DFT results

1. HfNi5P4 in Immm: DFT-r2SCAN average volume of hafnium atoms by Bader partitioning 12.7 Å³, average volume of nickel atoms by Bader partitioning 11.6 Å³, average volume of phosphorus atoms by Bader partitioning 15.8 Å³
2. Hf<sub>3</sub>Ni<sub>3</sub>As<sub>4</sub> in I-43d: DFT-r2SCAN average volume of hafnium atoms by Bader partitioning 13.4 Å³, average volume of nickel atoms by Bader partitioning 12.9 Å³, average volume of arsenic atoms by Bader partitioning 19.8 Å³
3. Na5Li3Cl8 in R-3m: DFT-r2SCAN average volume of sodium atoms by Bader partitioning 8.8 Å³, average volume of lithium atoms by Bader partitioning 3.9 Å³, average volume of chlorine atoms by Bader partitioning 33.2 Å³
4. B<sub>2</sub>S<sub>2</sub>O<sub>9</sub> in C2: r2SCAN+rVV10 average volume of boron atoms by Bader partitioning 1.1 Å³, average volume of sulfur atoms by Bader partitioning 3.5 Å³, average volume of oxygen atoms by Bader partitioning 14.1 Å³
5. BiCdPuO<sub>6</sub> in P-31c: r2SCAN+U average volume of bismuth atoms by Bader partitioning 18.1 Å³, average volume of cadmium atoms by Bader partitioning 15.6 Å³, average volume of plutonium atoms by Bader partitioning 13.2 Å³, average volume of oxygen atoms by Bader partitioning 14.1 Å³
6. PbMn<sub>3</sub>(BO<sub>3</sub>)<sub>4</sub> in R32: r2SCAN+U average volume of lead atoms by Bader partitioning 18.6 Å³, average volume of manganese atoms by Bader partitioning 7.6 Å³, average volume of boron atoms by Bader partitioning 1.5 Å³, average volume of oxygen atoms by Bader partitioning 13.0 Å³
7. LaMn<sub>10</sub>Si<sub>2</sub> in C2: DFT-r2SCAN average volume of lanthanum atoms by Bader partitioning 20.5 Å³, average volume of manganese atoms by Bader partitioning 13.9 Å³, average volume of silicon atoms by Bader partitioning 18.6 Å³
8. C<sub>16</sub>H<sub>20</sub>O<sub>2</sub> in P-1: r2SCAN+rVV10 average volume of carbon atoms by Bader partitioning 9.4 Å³, average volume of hydrogen atoms by Bader partitioning 6.4 Å³, average volume of oxygen atoms by Bader partitioning 14.2 Å³
9. CeZnSbN in P4/nmm: DFT-r2SCAN average volume of cerium atoms by Bader partitioning 18.8 Å³, average volume of zinc atoms by Bader partitioning 15.7 Å³, average volume of antimony atoms by Bader partitioning 32.9 Å³, average volume of nitrogen atoms by Bader partitioning 13.5 Å³
10. wittichenite (BiCu<sub>3</sub>S<sub>3</sub>): DFT-r2SCAN average volume of bismuth atoms by Bader partitioning 24.6 Å³, average volume of copper atoms by Bader partitioning 13.8 Å³, average volume of sulfur atoms by Bader partitioning 22.9 Å³
11. B2 zirconium cobalt in Pm-3m: DFT-r2SCAN average volume of zirconium atoms by Bader partitioning 14.4 Å³, average volume of cobalt atoms by Bader partitioning 18.6 Å³
12. NbAsO4 in Pnna: DFT-r2SCAN average volume of niobium atoms by Bader partitioning 9.1 Å³, average volume of arsenic atoms by Bader partitioning 16.0 Å³, average volume of oxygen atoms by Bader partitioning 13.9 Å³
13. Ca<sub>3</sub>Zr<sub>2</sub>SnN<sub>6</sub> in C2/m: DFT-r2SCAN average volume of calcium atoms by Bader partitioning 11.5 Å³, average volume of zirconium atoms by Bader partitioning 10.8 Å³, average volume of tin atoms by Bader partitioning 12.4 Å³, average volume of nitrogen atoms by Bader partitioning 15.1 Å³
14. ScRhAgIn in F-43m: DFT-r2SCAN average volume of scandium atoms by Bader partitioning 10.7 Å³, average volume of rhodium atoms by Bader partitioning 22.4 Å³, average volume of silver atoms by Bader partitioning 19.6 Å³, average volume of indium atoms by Bader partitioning 18.1 Å³
15. VNiP in Pnma: DFT-r2SCAN average volume of vanadium atoms by Bader partitioning 9.6 Å³, average volume of nickel atoms by Bader partitioning 10.6 Å³, average volume of phosphorus atoms by Bader partitioning 14.8 Å³
16. Mn<sub>2</sub>RhAuN in P4/mmm: DFT-r2SCAN average volume of manganese atoms by Bader partitioning 10.2 Å³, average volume of rhodium atoms by Bader partitioning 15.0 Å³, average volume of gold atoms by Bader partitioning 21.1 Å³, average volume of nitrogen atoms by Bader partitioning 8.9 Å³